First-principles data

Task: estimate the DFT-LDA result for CoP (space group Pnma).
Answer: magnetization M 0.00 μ_B/atom